Simulation summary

ScMn6Al2Ge4 in P-6m2, no. 187, spin polarization neglected | DFT (LDA) | density of states within about 0.4 eV of the Fermi level: 1.235 states/eV per atom
MgCd4Zn3S8 in P3m1, +1.6% uniaxial strain along [0001] | DFT (LDA) | mean electron effective mass: 0.14 m_e
C14H12F12I2N2 in P-1, no. 2, at p = 4 GPa | r²SCAN+D3(BJ) | computed band gap: 4.08 eV
Mo4AlGeC2 in P-6m2, +2.4% biaxial strain in the (10-10) plane, other dimensions held | HSEsol | density of states within about 0.2 eV of the Fermi level: 0.457 states/eV per atom | energy relative to the unstrained cell: 24.44 meV/atom | mean in-plane stress, positive in tension: 11.86 GPa
Sr2NiI in P21/m, no. 11 | DFT (PBEsol) | mean distance from the Ni site to its 9 nearest neighbours: 3.003 Å
RhLi7 in Fm-3m, no. 225 | DFT (LDA) | volume: 14.6 Å³/atom
SrAg4Zn in P-6m2, no. 187, +2% (0001) biaxial strain | r²SCAN+SOC | volume: 21.6 Å³/atom
CsRbNiBr5 in Imm2, no. 44 | hybrid DFT (HSE06) | density: 3.721 g/cm³ | mean distance to the nearest neighbour: 2.727 Å | lattice constant a: 7.604 Å | lattice constant b: 7.766 Å | lattice constant c: 10.23 Å | mean distance from the Br site to its first shell of neighbours: 2.396 Å
W2CoNiSi2 in R-3m, no. 166 | r²SCAN+rVV10 | formation energy: 0.22 eV/atom
Hf2VS4Te2 in Cm, no. 8 | HSE03 | largest spin moment on one atom: 1.780 μB
ordered Mg0.5Zn1.5PbTe3 in P3m1, no. 156 | PBEsol+D3(BJ) | computed smallest direct gap: 1.225 eV
ZrSnSi2O8 in I-4, no. 82, (001) biaxial strain, ε∥ = +3%, ε⊥ = 0 | DFT (r2SCAN) | mean distance to the nearest neighbour: 1.761 Å | shortest distance from Si to its first shell of neighbours: 1.673 Å | longest distance from Si to its first shell of neighbours: 1.682 Å